DFT results

crystal, space group, system, functional, typical spacing from one copper atom to the closest other copper atom [Å], typical shortest Cu–Al distance for each Cu atom [Å], typical spacing from one aluminum atom to the closest other aluminum atom [Å]
CuAl, C2/m, "randomly placed Cu vacancies, concentration 12% on the copper sublattice, 6.0 per 100 sites overall", DFT (PBEsol), 2.52, 2.45, 2.81